Task: estimate the PBEsol result for a (001)-oriented surface of Mo8TaW3 (Immm) (film 14.2 angstroms in thickness).
Answer: surface energy γ 3.70 J/m²

Task: estimate the HSE06 result for a (110)-oriented surface of Cd4S5Sn (I4/mmm) (film 10.9 angstroms in thickness) (remark: doubtful: it includes the strain energy of another functional's geometry).
Answer: surface energy γ 0.20 J/m²

Q: What does HSE06 give for a (100)-oriented surface of Ca2GePt2 (Fdd2) (film 4.9 angstroms in thickness) (remark: doubtful: it includes the strain energy of another functional's geometry)?
A: The surface energy γ is 1.18 J/m².

Q: What does PBEsol give for a (100)-oriented surface of CaCoIrSi2 (I-4m2) (film 4.0 angstroms in thickness)?
A: The surface energy γ is 1.96 J/m².

Task: estimate the HSE06 result for the (010) surface of Ag2NiGaF8 (Cmmm) (11.1 Å film) (remark: doubtful: it includes the strain energy of another functional's geometry).
Answer: surface energy γ 0.12 J/m²

Task: estimate the HSE06 result for the (100) surface of HfCoSi (I4/mmm) (3.7 Å film) (remark: doubtful: it includes the strain energy of another functional's geometry).
Answer: surface energy γ 2.62 J/m²

Q: What does rev-vdW-DF2 give for a (110)-oriented surface of MnP-type tungsten phosphide (film 8.4 angstroms in thickness) (remark: doubtful: it includes the strain energy of another functional's geometry)?
A: The surface energy γ is 2.56 J/m².

Q: What does PBEsol give for a (11-20)-oriented surface of Cd2Pb2Se5Sn (R-3m) (film 8.4 angstroms in thickness)?
A: The surface energy γ is 0.34 J/m².

Task: estimate the PBEsol result for the (001) surface of SrZn (Pnma) (6.2 Å film).
Answer: surface energy γ 0.57 J/m²

Q: What does PBEsol give for the (010) surface of CdZnS2 (Pmc21) (13.8 Å film)?
A: The surface energy γ is 0.44 J/m².

Q: What does r2SCAN+SOC give for a (311)-oriented surface of IrSn2 (Fm-3m) (film 9.6 angstroms in thickness)?
A: The surface energy γ is 1.23 J/m².

Task: estimate the SG4 result for a (11-20)-oriented surface of AlAs4B3 (R3m) (film 7.0 angstroms in thickness) (remark: doubtful: it includes the strain energy of another functional's geometry).
Answer: surface energy γ 0.97 J/m²

Task: estimate the LDA result for a (10-10)-oriented surface of ReSiTa (P-62m) (film 17.8 angstroms in thickness) (remark: doubtful: it includes the strain energy of another functional's geometry).
Answer: surface energy γ 2.92 J/m²

Task: estimate the HSE06 result for the (110) surface of Zr5Ru (P4/mmm) (6.9 Å film) (remark: doubtful: it includes the strain energy of another functional's geometry).
Answer: surface energy γ 1.66 J/m²

Task: estimate the PET-OMAD-S (machine-learned potential) result for a (100)-oriented surface of AlAsGa4P4 (I-4m2) (film 7.8 angstroms in thickness).
Answer: surface energy γ 0.85 J/m²

Q: What does HSE06 give for a (101)-oriented surface of GaPt5Zn4 (P4/mmm) (film 5.6 angstroms in thickness) (remark: doubtful: it includes the strain energy of another functional's geometry)?
A: The surface energy γ is 1.58 J/m².

Task: estimate the r2SCAN+SOC result for a (010)-oriented surface of antimony triselenide (P21/m) (film 4.0 angstroms in thickness) (remark: doubtful: it includes the strain energy of another functional's geometry).
Answer: surface energy γ 0.09 J/m²

Q: What does SevenNet-0 (machine-learned potential) give for a (010)-oriented surface of O2PdRb2 (Cmc21) (film 11.2 angstroms in thickness)?
A: The surface energy γ is 0.36 J/m².

Task: estimate the r2SCAN+SOC result for the (001) surface of AgNO3 (P21212) (10.2 Å film).
Answer: surface energy γ 0.28 J/m²

Q: What does PBEsol give for a (001)-oriented surface of CGa2Nb3 (P4132) (film 5.3 angstroms in thickness)?
A: The surface energy γ is 2.65 J/m².

Q: What does EAM (force field) give for a (100)-oriented surface of Ni5Ta (C2/m) (film 3.8 angstroms in thickness)?
A: The surface energy γ is 2.04 J/m².

Task: estimate the PET-MAD-S 1.6+D3(BJ) (machine-learned potential) result for a (11-20)-oriented surface of CF2Y2 (P-3m1) (film 7.3 angstroms in thickness).
Answer: surface energy γ 1.64 J/m²

Task: estimate the PBEsol result for a (11-20)-oriented surface of AlO6RuSr (P312) (film 5.0 angstroms in thickness).
Answer: surface energy γ 0.63 J/m²

Task: estimate the MACE-MPA-0 (machine-learned potential) result for a (100)-oriented surface of C6Nb3TaTi2 (C2/m) (film 9.3 angstroms in thickness).
Answer: surface energy γ 2.70 J/m²

Task: estimate the LDA result for a (010)-oriented surface of scandium(III) telluride (P21/m) (film 6.1 angstroms in thickness) (remark: doubtful: it includes the strain energy of another functional's geometry).
Answer: surface energy γ 0.76 J/m²

Q: What does vdW-DF give for a (110)-oriented surface of Ag4Cu (C2/c) (film 8.7 angstroms in thickness) (remark: doubtful: it includes the strain energy of another functional's geometry)?
A: The surface energy γ is 0.90 J/m².

Task: estimate the r2SCAN result for a (001)-oriented surface of iron chromium sulfide (C2/m) (film 5.1 angstroms in thickness).
Answer: surface energy γ 1.38 J/m²

Q: What does HSE06 give for a (110)-oriented surface of Nb5Ru (P4/mmm) (film 4.5 angstroms in thickness) (remark: doubtful: it includes the strain energy of another functional's geometry)?
A: The surface energy γ is 2.51 J/m².

Q: What does r2SCAN give for a (110)-oriented surface of C2HfN3Ti4 (I4mm) (film 6.5 angstroms in thickness)?
A: The surface energy γ is 1.56 J/m².

Q: What does r2SCAN give for a (100)-oriented surface of As2CaCo2 (P4/nmm) (film 8.1 angstroms in thickness) (remark: doubtful: it includes the strain energy of another functional's geometry)?
A: The surface energy γ is 0.97 J/m².

Q: What does r2SCAN give for a (11-20)-oriented surface of ordered Ba0.5Sr0.25Ca0.25 (R3m) (film 6.2 angstroms in thickness) (remark: doubtful: the cells may differ in a second way, such as a distortion that only some of them made, so their differences needn't come from the stated change)?
A: The surface energy γ is 0.38 J/m².

Task: estimate the PET-OMAD-S (machine-learned potential) result for a (001)-oriented surface of In3Ir (Cmcm) (film 8.7 angstroms in thickness).
Answer: surface energy γ 0.97 J/m²